Computed values

InSe$_3$ (space group Cmcm, orthorhombic)
functional: r2SCAN+D3(BJ)
density: 6.195 g/cm3
avg. NN distance r$_{NN}$: 2.731 angstrom
unit cell dimension a: 3.838 angstrom
b: 26.71 angstrom
c lattice constant: 3.678 angstrom
average of the 9 shortest interatomic distances from the In site: 3.100 angstrom

Hf$_5$Ti$_3$W$_6$ (space group Pm, monoclinic)
functional: DFT-r2SCAN
density: 14.26 g/cm3
avg. NN distance r$_{NN}$: 2.789 angstrom
unit cell dimension a: 7.287 angstrom
b: 4.598 angstrom
c lattice constant: 7.982 angstrom
lattice parameter β (conventional cell): 111.3 deg

Zr$_2$TaNi$_4$Si$_4$ (space group Imm2, orthorhombic)
functional: DFT-r2SCAN
density: 7.797 g/cm3
avg. NN distance r$_{NN}$: 2.416 angstrom
unit cell dimension a: 3.791 angstrom
b: 6.353 angstrom
c lattice constant: 12.56 angstrom
average of the 12 shortest interatomic distances from the Ta site: 2.749 angstrom

Mg$_3$Hg$_3$Se$_5$Te (space group P3m1, trigonal)
functional: DFT-r2SCAN
density: 5.736 g/cm3
avg. NN distance r$_{NN}$: 2.628 angstrom
unit cell dimension a: 4.348 angstrom
c lattice constant: 21.16 angstrom
average of the 4 shortest interatomic distances from the Hg site: 2.718 angstrom

EuMg$_5$ (space group C2/m, monoclinic)
functional: DFT-PBEsol
density: 3.022 g/cm3
avg. NN distance r$_{NN}$: 3.095 angstrom
unit cell dimension a: 12.35 angstrom
b: 3.395 angstrom
c lattice constant: 7.562 angstrom
lattice parameter β (conventional cell): 108.5 deg
expt.: EuMg5 (P63/mmc): density 2.7 g/cm³ (X-ray density, X-ray diffraction)

NbNiAs (space group P$\bar{6}$2m, hexagonal)
functional: DFT-PBEsol
density: 8.994 g/cm3
avg. NN distance r$_{NN}$: 2.423 angstrom
unit cell dimension a: 6.125 angstrom
c lattice constant: 3.861 angstrom
average of the 4 shortest interatomic distances from the Ni site: 2.402 angstrom

LuInCl2Br4 (space group C2)
functional: HSE06+D3
density: 4.318 g/cm3
avg. NN distance r$_{NN}$: 2.625 angstrom
unit cell dimension a: 6.889 angstrom
b: 11.63 angstrom
c lattice constant: 6.887 angstrom
lattice parameter β (conventional cell): 108.5 deg

TaGe (space group Fm-3m)
functional: DFT-r2SCAN
density: 11.79 g/cm3
avg. NN distance r$_{NN}$: 2.614 angstrom
unit cell dimension a: 5.228 angstrom
average of the 6 shortest interatomic distances from the Ge site: 2.614 angstrom

Co$_2$NiGe (space group P4/mmm, tetragonal)
functional: DFT-r2SCAN
density: 9.136 g/cm3
avg. NN distance r$_{NN}$: 2.451 angstrom
unit cell dimension a: 3.466 angstrom
c lattice constant: 3.771 angstrom
average of the 12 shortest interatomic distances from the Ge site: 2.524 angstrom

FrCsPtH$_2$ (space group I4mm, tetragonal)
functional: DFT-HSE06
density: 6.617 g/cm3
avg. NN distance r$_{NN}$: 2.285 angstrom

Hf3Rh2CoAl3 (space group P-62m)
functional: DFT-r2SCAN
density: 10.03 g/cm3
avg. NN distance r$_{NN}$: 2.590 angstrom
unit cell dimension a: 6.926 angstrom
c lattice constant: 3.512 angstrom
average of the 6 shortest interatomic distances from the Co site: 2.431 angstrom

Ta$_7$Pt$_6$ (space group R$\bar{3}$m, rhombohedral)
functional: DFT-r2SCAN
density: 18.60 g/cm3
avg. NN distance r$_{NN}$: 2.678 angstrom
unit cell dimension a: 5.216 angstrom
c lattice constant: 27.70 angstrom
average of the 12 shortest interatomic distances from the Pt site: 2.817 angstrom

LiAgScAlS$_4$ (space group I$\bar{4}$, tetragonal)
functional: DFT-HSE06
density: 2.965 g/cm3
avg. NN distance r$_{NN}$: 2.347 angstrom
unit cell dimension a: 5.717 angstrom
c lattice constant: 10.80 angstrom
average of the 4 shortest interatomic distances from the Sc site: 2.449 angstrom

Sr$_2$TiRuO$_6$ (space group P4/mmm, tetragonal), P4/mmm-type order, 33% pairs of dissimilar atoms
functional: DFT-r2SCAN
density: 5.831 g/cm3
avg. NN distance r$_{NN}$: 2.105 angstrom

B$_7$NP$_3$As$_3$ (space group R3m, rhombohedral)
functional: DFT-r2SCAN
density: 4.112 g/cm3
avg. NN distance r$_{NN}$: 1.909 angstrom
unit cell dimension a: 3.221 angstrom
c lattice constant: 54.92 angstrom
mean radius of the first coordination shell around the boron site: 1.965 angstrom

Zr2AuIn3 (space group R-3m)
functional: DFT-r2SCAN
density: 9.452 g/cm3
avg. NN distance r$_{NN}$: 2.946 angstrom
unit cell dimension a: 5.724 angstrom
c lattice constant: 13.45 angstrom
average of the 6 shortest interatomic distances from the In site: 2.836 angstrom

ZnCrF$_6$ (space group R$\bar{3}$, rhombohedral)
functional: DFT-r2SCAN
density: 4.022 g/cm3
avg. NN distance r$_{NN}$: 1.850 angstrom
c lattice constant: 13.33 angstrom
average of the 6 shortest interatomic distances from the Zn site: 2.016 angstrom

RuPt$_3$Ni$_4$Ge$_4$ (space group P3m1, trigonal)
functional: DFT-PBEsol
density: 12.42 g/cm3
avg. NN distance r$_{NN}$: 2.452 angstrom
unit cell dimension a: 4.115 angstrom
c lattice constant: 11.05 angstrom
mean radius of the first coordination shell around the platinum site: 2.744 angstrom

LaSc6AlN8 (space group C2/m)
functional: DFT-r2SCAN
density: 4.710 g/cm3
avg. NN distance r$_{NN}$: 2.154 angstrom
unit cell dimension a: 10.25 angstrom
b: 4.636 angstrom
c lattice constant: 9.036 angstrom
lattice parameter β (conventional cell): 115.9 deg

LiZn2ScO4 (space group Ama2)
functional: DFT-HSE06
density: 4.209 g/cm3
avg. NN distance r$_{NN}$: 1.963 angstrom
unit cell dimension a: 6.532 angstrom
b: 6.540 angstrom
c lattice constant: 9.112 angstrom

SnSO$_3$ (space group P2$_1$/m, monoclinic)
functional: DFT-r2SCAN
density: 4.190 g/cm3
avg. NN distance r$_{NN}$: 1.679 angstrom
unit cell dimension a: 4.621 angstrom
b: 5.415 angstrom
c lattice constant: 6.614 angstrom
average of the 9 shortest interatomic distances from the Sn site: 2.873 angstrom

MgIr$_2$Ge$_2$ (space group Pmmn, orthorhombic)
functional: DFT-r2SCAN
density: 11.26 g/cm3
avg. NN distance r$_{NN}$: 2.521 angstrom
unit cell dimension a: 3.947 angstrom
b: 4.348 angstrom
c lattice constant: 9.517 angstrom
mean radius of the first coordination shell around the germanium site: 2.762 angstrom

YNiZn$_4$ (space group F$\bar{4}$3m, cubic)
functional: DFT-r2SCAN
density: 7.226 g/cm3
avg. NN distance r$_{NN}$: 2.684 angstrom
unit cell dimension a: 7.218 angstrom
average of the 16 shortest interatomic distances from the Ni site: 3.024 angstrom

FeCo$_3$Pt$_3$ (space group R3m, rhombohedral)
functional: DFT-PBEsol
density: 15.10 g/cm3
avg. NN distance r$_{NN}$: 2.561 angstrom
unit cell dimension a: 2.660 angstrom
c lattice constant: 44.06 angstrom
average of the 12 shortest interatomic distances from the Pt site: 2.646 angstrom

SbFeO$_3$ (space group Pnma, orthorhombic)
functional: DFT-r2SCAN
remark: not the ground state
density: 6.368 g/cm3
avg. NN distance r$_{NN}$: 2.044 angstrom
unit cell dimension a: 5.785 angstrom
b: 7.658 angstrom
c lattice constant: 5.312 angstrom
average of the 6 shortest interatomic distances from the Fe site: 2.081 angstrom

HgGeS (space group Cmcm, orthorhombic)
functional: DFT-PBEsol
density: 7.075 g/cm3
avg. NN distance r$_{NN}$: 2.632 angstrom
unit cell dimension a: 3.703 angstrom
b: 20.37 angstrom
c lattice constant: 3.801 angstrom
average of the 5 shortest interatomic distances from the S site: 2.613 angstrom

Nb$_2$Co$_2$GaP (space group I$\bar{4}$2d, tetragonal)
functional: DFT-HSE06
density: 7.778 g/cm3
avg. NN distance r$_{NN}$: 2.373 angstrom
unit cell dimension a: 5.564 angstrom
c lattice constant: 11.16 angstrom
average of the 4 shortest interatomic distances from the P site: 2.346 angstrom

B2 PdIn, +1.2% biaxial strain parallel to (110)
functional: DFT-r2SCAN
density: 10.38 g/cm3
avg. NN distance r$_{NN}$: 2.820 angstrom
shortest In nearest-neighbour distance: 2.820 angstrom
longest In–X distance (X = first-shell neighbor): 2.867 angstrom
strain component in the direction normal to (110): -1.312 %

La3Al15Si5O37 (space group Cc)
functional: DFT-HSE06
density: 4.224 g/cm3
avg. NN distance r$_{NN}$: 1.762 angstrom
unit cell dimension a: 22.16 angstrom
b: 11.39 angstrom
c lattice constant: 9.680 angstrom
lattice parameter β (conventional cell): 90.50 deg

Ti$_2$VW$_3$ (space group P4/mmm, tetragonal)
functional: DFT-r2SCAN
density: 12.55 g/cm3
avg. NN distance r$_{NN}$: 2.692 angstrom
unit cell dimension a: 3.120 angstrom
c lattice constant: 9.489 angstrom
average of the 14 shortest interatomic distances from the Ti site: 2.912 angstrom

NiRhPdGa (space group F$\bar{4}$3m, cubic), +2% biaxial strain parallel to (001)
functional: DFT-PBEsol
density: 10.70 g/cm3
avg. NN distance r$_{NN}$: 2.574 angstrom
shortest Pd nearest-neighbour distance: 2.574 angstrom
longest Pd–X distance (X = first-shell neighbor): 2.574 angstrom
strain component in the direction normal to (001): -3.169 %

Fe$_2$NiAl$_2$B$_2$ (space group Cmmm, orthorhombic)
functional: DFT-PBEsol
density: 6.025 g/cm3
avg. NN distance r$_{NN}$: 2.105 angstrom
unit cell dimension a: 2.879 angstrom
b: 16.85 angstrom
c lattice constant: 2.795 angstrom
average of the 6 shortest interatomic distances from the Fe site: 2.116 angstrom